First-principles data

crystal & symmetry & case & theory & strain perpendicular to the (0001) plane [%] \\
\hline
HgZn3S4 & P3m1 & -1.5% biaxial strain in the (0001) plane & PBE & 0.961 \\